First-principles data

amorphous form of InGaZnO$_{4}$, O atom (bonded to 1 In, 1 Ga and 1 Zn at 1.85 to 2.10 Å), defect-free, quenched sample 2 by DFT (r2SCAN) (remark: such values missed their lab check; a learned potential made the glass) => quadrupole coupling C_Q of ¹⁷O 4.87 MHz, field-gradient asymmetry η 0.71